Simulation summary

Crystal & Space group & Case & Method & Remark & ΔE$_{sub}$ [eV] \\
\hline
chalcopyrite copper gallium selenide & - & Cd$_\text{Cu}$ defect, 1 out of 10 & PET-MAD-S 1.6+D3(BJ) (machine-learned potential) & - & -0.21 \\
zirconium tin silicide Zr$_{5}$Sn$_{3}$Si & P6$_{3}$/mcm, no. 193 & Ga$_\text{Si}$ defect, 1 out of 4 & LDA & doubtful: it includes the strain energy of another functional's geometry & 0.48 \\
W4Ag & I4/m & Au substituting for Ag, 1 in 5 & PET-OMAD-S (machine-learned potential) & - & -0.71 \\
1T-titanium ditelluride & P$\bar{3}$m1, no. 164 & Sb$_\text{Ti}$ defect, 1 out of 9 & r2SCAN+D3(BJ) & - & 2.78 \\
V$_{2}$Ru$_{3}$Ir$_{3}$ intermetallic & P$\bar{6}$m2, no. 187 & Au$_\text{Ir}$ defect, 1 out of 9 & PET-OMAD-S (machine-learned potential) & - & 1.21 \\
SC16 gallium(III) arsenide & - & Ge$_\text{As}$ defect, 1 out of 16 & HSE06 & doubtful: it includes the strain energy of another functional's geometry & 1.22 \\
niobium silicide Nb$_{3}$Si$_{2}$ & P4/mbm, no. 127 & Cd$_\text{Si}$ defect, 1 out of 12 & PET-OMat-S (machine-learned potential) & - & 2.59 \\
stibnite antimony sulfide & Pnma, no. 62 & Re$_\text{Sb}$ defect (5-fold site), 1 out of 16 & vdW-DF & doubtful: it includes the strain energy of another functional's geometry & 1.60 \\
strontium tantalum oxide SrTa$_{4}$O$_{11}$ & P6$_{3}$22, no. 182 & Si$_\text{O}$ defect (site 3 of 3), 1 out of 22 & MACE-MPA-0 (machine-learned potential) & - & 7.64 \\
Sr3Pd7In2 & R-3m & Ba substituting for Sr (20-fold site), 1 in 12 & MACE-MPA-0 (machine-learned potential) & - & 0.23 \\
Zr2ZnSi & C2 & Nb substituting for Zr (next to 3 Si and 4 Zn), 1 in 14 & r2SCAN+rVV10 & - & 0.70 \\
niobium zinc aluminum carbide Nb$_{4}$ZnAlC$_{2}$ & P$\bar{6}$m2, no. 187 & O$_\text{C}$ defect, 1 out of 8 & HSE06 & - & -0.92 \\